Computed values

HSE predicts that N_O near the a-SiO2/a-InGaZnO4 interface (layer: amorphous InGaZnO4, distance from interface 1: 6.5 Å, bonded atoms: 1 Ga + 1 In + 1 Zn) (remark: one site in one model; a metastable level; the glass itself may hold the carrier; includes a wider rearrangement of the stack; its depth differs with its charge; this method missed its lab check; includes rebonding) has a Franck–Condon (vertical) transition level from charge +1 to +2, above Ev of a-InGaZnO4 of 0.02 eV, a reorganisation energy released in charge state +2 after vertical charge transition from +1 of 2.44 eV and a 1D configuration coordinate offset ΔQ, charge states +2/+1 of 17.0 amu^½ Å.